| formula | space group | case | functional | remark | result |
|---|---|---|---|---|---|
| Al2O3/GaN(0001) interface | - | mean line of the regular Al atoms inside the amorphous Al2O3 in a stack | r2SCAN ΔSCF on HSE06 geometries | one small model of the interface; the glass has partly ordered | Al 2p XPS binding energy from the valence-band edge of GaN, calibrated with one measured peak 73.52 eV |
| NbF4* → NbF3* + F* on the Si-terminated NbSi2(10-12) surface | - | - | RPBE//rev-vdW-DF2 | this method puts whole depositions too far uphill; the surface itself rearranges | ΔEr (each adsorbed species calculated separately) 0.03 eV |
| AlN | - | substitutional silver impurity at the aluminum site (Ag(Al)) | r2SCAN with HSE06 band edges | such peaks were too low in GaN | peak emission energy Eem for electron capture at charge -1 (if radiative) 2.24 eV |
| underdense amorphous InGaZnO4 of density 4.75 g/cm³ | - | O atom (bonded to 2 Ga and 1 Zn at 1.83 to 1.99 Å) (the higher in coupling of 2 such), non-defective cell, melt-quench realization 1 | LAK on r2SCAN geometries | such values missed their lab check; a learned potential made the glass | ¹⁷O quadrupolar coupling constant C_Q 4.51 MHz |
| MgO | Fm-3m | in tension along [111], other stresses relaxed | DFT (r2SCAN) | on a k-mesh that may miss the band edges; past the first instability in r2SCAN | calculated band gap at 32.5% tensile strain 0.99 eV; calculated band gap at 35% tensile strain 0.66 eV; calculated band gap at 37.5% tensile strain 0.34 eV; calculated band gap at 40% tensile strain 0.00 eV; calculated band gap at 42.5% tensile strain 0.00 eV; calculated band gap at 45% tensile strain 0.00 eV |
| aqueous-phase Si-C bond scission by acidic hydrolysis (H3O⁺) in the Si(OH)3-CH2SiH3 cluster model of SiC or SiCO | - | 3 additional explicit water molecules, 1 M etchant, dissociative pathway | ωB97M-V/SMD//B3LYP-D4 | this method missed its lab check; probably too high, as the hydronium must stay beside the bond | gas-phase electronic component of the free-energy barrier at 25 °C 55.4 kJ mol⁻¹; ΔΔG‡_solv (continuum model, 25 °C) 44.4 kJ mol⁻¹; ZPE part of the Gibbs barrier (25 °C) 4.9 kJ mol⁻¹; finite-temperature enthalpy correction to the Gibbs free energy barrier (without ZPVE) at 25 °C -5.5 kJ mol⁻¹; entropic component of the activation free energy (−TΔS, 25 °C) 65.1 kJ mol⁻¹ |
| the gas-phase reaction MgCp(OH) → MgCp + OH | - | - | a collision-limit estimate on PBE0-D3(BJ) | not checked against measurements | log10(k∞,max/s⁻¹) at 200 °C -31.2; log10(k∞,max/s⁻¹) at 300 °C -22.9; log10(k∞,max/s⁻¹) at 400 °C -17.1 |
| gas-phase dissociative ionization e⁻ + GeH3(NHtBu) → GeH2(NHtBu)⁺ + H + 2 e⁻ | - | - | ωB97M-V//ωB97X-D3(BJ) | not checked against measurements | thermodynamic energy threshold E_thr at 0 K 9.75 eV |
| amorphous SiO2 surface bearing 4.1 OH groups per nm² | - | tetrakis(dimethylamido)hafnium adsorbed on a full inhibitor layer of pivalic acid (bound by tBuCOOH + OH* → C5H9O2* + H2O; 2.8 per nm²), simulation cell cross-section 1.45 nm² | transition-state theory on rev-vdW-DF2//r2SCAN+rVV10 | not checked against measurements; one patch of a glass that a learned potential made; the slab has a lower form; with estimated vibrations | log10(k_des/s⁻¹) for molecular desorption at 150 °C 11.9 |
| Si0.5Ge0.5(100)-(2×1), with one Cl on each dimer atom | - | etch step Cl2(g) → Cl (held as an anion, near the surface but with no covalent bond to it) + Cl (on the site's own Ge and its neighbour Si), with the surface's Ge-Si (the named bond) parted (the first reaction of Cl2 near the Ge-Si dimer bond of (*Si)2(*SiCl)GeCl), at a site where one Si atom starts bonded to Cl at 2.04, Ge at 2.38, Ge at 2.39, Ge at 2.46 Å, 1.22 nm² cell | HSE06-D3(BJ)//r2SCAN+rVV10 | not checked against measurements; one random arrangement of the alloy | ΔE_ads before reaction (negative if bound) -0.21 eV; reaction energy referenced to the separated reactants -0.03 eV |
| β-Si3N4(0001) with 6.0 NH2/nm² and 6.0 NH/nm² | - | band of the wag of NH2 bonded to two Si (one mode per cell) at the reacting site after the step N-MoCl4* + NH3 → N-MoCl3(NH2)* + HCl (earlier: MoCl5 binds at N-H and loses Cl as HCl; one surface proton had also moved), supercell cross-section 1.5 nm² | DFT (PBEsol) | not checked against measurements; the product may have lower forms | absolute IR intensity A per cell (E-field perpendicular to the surface) 6.4 km/mol |
| cubic BaPtP | No. 198 | cell and coordinates from the r²SCAN meta-GGA | hybrid DFT (HSE06) | - | G/A (ballistic) across (001) 0.121 ×10¹⁵ S/m²; G/A (ballistic) across (110) 0.123 ×10¹⁵ S/m²; G/A (ballistic) across (111) 0.124 ×10¹⁵ S/m² |
| 4H-SiC | - | chlorine–oxygen complex (Cl(C)–O(i)), 4H polytype, charge +1, on the C site with 4 Si at 1.89 Å, atom: Si with 3 C at 1.84 Å and 1 Cl at 2.10 Å, 2.1 Å from the defect | r2SCAN ΔSCF | such values missed their lab check; the frozen core may make Si's shifts 10 to 20% too large | ΔEB(Si 2p) relative to the same site in the perfect lattice 1.32 eV; Si 2p XPS chemical shift vs. the mean of all silicon sites in the defect-free crystal 1.30 eV; initial-state Si 2p binding-energy shift with respect to the corresponding site in the pristine crystal 1.32 eV; final-state term of the Si 2p CLS (referenced to the equivalent site in the defect-free bulk) 0.00 eV |
| gas-phase ion-pair formation e⁻ + HfCl3(OEt) → HfCl2(OEt)⁺ + Cl⁻ + e⁻ | - | - | r2SCAN-D4//ωB97X-D3(BJ) | not checked against measurements | thermodynamic energy threshold E_thr at 0 K 8.76 eV |
| substitutional Mn on Ni sites at the (110) twin boundary of MnP-type NiSi | - | Γ = 1/0.68 atoms/nm² | DFT (r2SCAN) | not checked against measurements; the fracture surfaces are metastable | change in Griffith work of interfacial separation per solute atom (Rice-Wang, negative if embrittling), solute at the energetically preferred site on either fracture surface -0.19 eV; change in work of separation per area, solute in the most favourable surface site on either side of the fracture -0.04 J m⁻²; E(solute at its most stable site on either fracture surface) − E(solute substituted in bulk NiSi) -0.33 eV |
| acid hydrolysis of the Si–N bond in the silicon nitride cluster model Si(OH)3-NH2 by H3O⁺ in aqueous solution | - | 1 further explicit water, etchant at 1 mol/L, associative path | LC-ωPBE-D3(BJ)/SMD//B3LYP-D4 | this method missed its lab check; with so few waters the separated reactants lie too high, so the etchant seems too reactive | free energy of the pre-reaction complex with respect to the isolated reactants at 25 °C -27.2 kJ mol⁻¹; G_rel of the 1st TS (forming Si–O bond, 25 °C, zero at separated reactants) -19.7 kJ mol⁻¹; ΔG of the adduct intermediate with respect to the separate reactants at 25 °C -29.8 kJ mol⁻¹; relative Gibbs energy of TS2 (Si-N cleavage and H transfer, 25 °C, separated reactants = 0) 11.2 kJ mol⁻¹; Gibbs free energy change from the separated reactants to the product complex at 25 °C -88.9 kJ mol⁻¹ |
| wet-chemical oxidation of the Si-C bond in a SiOCH low-k dielectric (SiF3-CH3 cluster) by aqueous H2SO5 | - | microsolvated by 3 additional waters, 1 M etchant with its components preassociated, oxidation via a stepwise route | LC-ωPBE-D3(BJ)/SMD//B3LYP-D4 | this method missed its lab check; in ωB97M-V/SMD it lies below a neighboring minimum, so is no barrier from that side | first transition-state free energy with respect to infinitely separated reactants (silicon–oxygen bond formation and hydrogen transfer, 25 °C) 69.3 kJ mol⁻¹ |
| MeOH adsorbed on hydroxylated monoclinic ZrO2(-111), with 4.5 bridging OH per nm² | - | coverage 0.75 per nm², intact | rev-vdW-DF2//r2SCAN+rVV10 | not checked against measurements; a bond of the surface opens | ΔE_ads (negative means binding) -1.22 eV |
| Rh adatom on a free-standing 1H-TaS2 monolayer with a V_S2 column vacancy (top and bottom S of the same column missing) | - | at the top of the penetration barrier | rev-vdW-DF2 | - | distance of the atom from the monolayer mid-plane 0.00 angstrom; Rh Bader charge -0.85 e; Hirshfeld-partitioned spin magnetization on Rh 0.00 μB; spin moment of the whole cell (N↑ − N↓) 0 μB; minimum Rh–Ta separation 2.38 angstrom; E_def(sheet) 0.89 eV |
| the gas-phase dissociation Ga(SH) → Ga + SH | - | - | r2SCAN-D4//ωB97X-D3(BJ) | not checked against measurements | bond dissociation energy D_0 3.56 eV |
| reaction TiCpCl3* → TiCpCl2* + Cl* on Si-terminated C54-TiSi2(111) precovered with 18.4 Si per nm² | - | cell cross-section 1.36 nm^2 | optB88-vdW//rev-vdW-DF2 | the same calculation in rev-vdW-DF2 missed its lab check on clean surfaces' barriers; the surface itself rearranges; the layer rearranges into a lower form than its reference; the layer is metastable; only an estimate, as no saddle converged; a reactant or product has no intact minimum | transition-state energy relative to the gas-phase reactant -1.35 eV; transition-state energy relative to that on the clean surface, both referenced to the gas phase -1.16 eV |
| Mo(110) with 3.6 Cl per nm² on its terrace | - | etch step *MoO2 + *Cl → MoO2Cl(g) (the Mo is an adatom, and takes Cl from the terrace), 1.12 nm² cell | r2SCAN+rVV10 | not checked against measurements; a higher saddle may lie on the way | activation barrier 0.60 eV; barrier for the reverse step, starting from the adsorbed products 0.16 eV |
| loss of one H atom from adsorbed CH2C(CH2)O to the Pt(111) surface, leaving CH2C(CH)O* and H* | - | - | RPBE//rev-vdW-DF2 | - | reaction barrier measured from the adsorbed reactant 0.82 eV |
| deprotonation of [NbO(C3H2O4)(OH)(H2O)2] to [NbO(C3H2O4)(OH)2(H2O)]⁻ and H⁺ in aqueous solution | - | ligand, in any protonation state: malonate | DLPNO-CCSD(T)/CBS//B3LYP-D4 plus ωB97M-V/SMD solvation with no outer waters and a literature proton hydration energy | the same calculation in ωB97M-V/SMD missed its lab check; the method's mean absolute error on like measurements is 4.4 log units | −log Ka at 25 °C 0.0 |
| amorphous Si2N2O surface model with NH2, OH and NH groups at respective areal densities of 1.7, 3.4 and 3.4 nm⁻² | - | reaction N-H* + Ge2H6 → N-GeH3* + GeH4, 10 Pa gas pressure, 1.18 nm² cell | transition-state theory on optB88-vdW//r2SCAN+rVV10 | r2SCAN+rVV10 missed its lab check on sticking probabilities; a higher saddle may lie on the way; an approximate top, which may be no true saddle; its edge-sharing tetrahedra may be unusually reactive; one patch of a glass that a learned potential made; the slab has a lower form; with estimated vibrations | Arrhenius activation energy of the reaction from the adsorbed state at 250 °C 1.61 eV; log10(k/s⁻¹) from the adsorbed state at 250 °C -3.7; log10 of the back-reaction rate constant in s⁻¹ at 250 °C 0.4; log10 of the reaction probability per surface collision at 250 °C -15.2 |
| p(2×2)-O/Ir(111) (0.25 ML, fcc hollow) | - | N atom (bonded to 2 H and C, and to Ir of the surface) of intact adsorbed aniline, 0.98 nm⁻² coverage | RPBE ΔSCF on r2SCAN+rVV10 geometries | its lab check passed, but had no case like this; a bond of the surface opens | N 1s core-level binding energy (CLBE, Fermi-level reference, aligned to one measured peak) 400.34 eV |
| ZnO | - | hydrogen interstitial defect (H(i)), q = +1 | DFT (r2SCAN) | such values missed their lab check, which had only other elements | initial-state chemical shift of the zinc 2p binding energy for one atom 2.1 Å from the centre of the defect, referenced to the perfect lattice 1.36 eV; initial-state Zn 2p core-level binding-energy shift relative to the perfect crystal, averaged over 3 atoms 2.5 Å from the defect center 0.60 eV; initial-state chemical shift of the zinc 2p binding energy for one atom 3.4 Å from the centre of the defect, referenced to the perfect lattice 0.34 eV; initial-state Zn 2p core-level binding-energy shift relative to the perfect crystal, averaged over 3 atoms 4.4 Å from the defect center 0.62 eV |
| gas-phase dissociative ionization e⁻ + nPr → CH3CH2CH⁺ (rearranged) + H + 2 e⁻ | - | parent molecule: propyl radical | PBE0-D3(BJ)//ωB97X-D3(BJ) | not checked against measurements | thermodynamic energy threshold E_thr at 0 K 10.86 eV |
| amorphous In-Zn oxide (In:Zn = 1:3) | - | Zn atom (bonded to 4 O; 3.64 Å from the defect) at an O vacancy (charge 0; the missing O was bonded to 1 In and 3 Zn; nearest metals Zn at 1.4 Å, Zn at 1.8 Å, In at 2.0 Å, Zn at 2.5 Å and Zn at 3.1 Å) | DFT (r2SCAN) | such values missed their lab check; a learned potential made the glass; the structure isn't a minimum in HSE06 | zinc-67 quadrupolar coupling C_Q 24.1 MHz; EFG asymmetry parameter η 0.62 |
| CaF2 | Fm-3m | fluorite-type structure, in shear on (001) along [100], other stresses relaxed | DFT (r2SCAN) | past the first instability in r2SCAN | interatomic distance of the most elongated Ca-F neighbor pair at 24.5% applied shear strain 2.539 angstrom; interatomic distance of the most elongated Ca-F neighbor pair at 28% applied shear strain 2.574 angstrom; interatomic distance of the most elongated Ca-F neighbor pair at 31.5% applied shear strain 2.612 angstrom; interatomic distance of the most elongated Ca-F neighbor pair at 35% applied shear strain 2.651 angstrom; interatomic distance of the most elongated Ca-F neighbor pair at 38.5% applied shear strain 2.693 angstrom; interatomic distance of the most elongated Ca-F neighbor pair at 42% applied shear strain 2.737 angstrom |
| clean Co(0001) surface | - | surface Co atom (bonded to 9 Co, and to C of the adsorbate; 0.1 Å above the adsorbate-free surface's top heavy atom; one of 6 alike) beside reacted InMe3 (split into CH3In (on Co) and 2 × CH3 (on Co)), 1.19 nm⁻² coverage | r2SCAN ΔSCF on r2SCAN+rVV10 geometries | its lab check passed, but had no case like this; other products may be lower; about the mean of a spin-split line | cobalt 2p3/2 core-electron binding energy shift (ΔCEBE) from the same level in the substrate -0.03 eV; initial-state term of ΔEB(Co 2p3/2) relative to the substrate line -0.07 eV; final-state contribution to the Co 2p3/2 core-level shift relative to the substrate peak 0.04 eV |
| H-terminated Si(001)-(2×1) except at the reaction site | - | reaction Si2H6(g) → SiH3* + SiH3* (dissociative adsorption; SiH3 goes to the Si atom and SiH3 to the Ga atom) at the two atoms of one dimer (bare Si and bare Ga), periodic surface cell, 2.36 nm² | RPBE//r2SCAN+rVV10 | not checked against measurements | adsorption energy of the reactant before it reacts (negative values mean binding) 0.12 eV; energy of reaction, from isolated reactants to product -0.78 eV |